Simulation summary

With r²SCAN, we obtain for a sheet of In8Te4Se3S (remark: doubtful: it includes the strain energy of another functional's geometry) an energy of mixing from In2TeSe and In2TeS as such sheets of -0.346 meV/atom.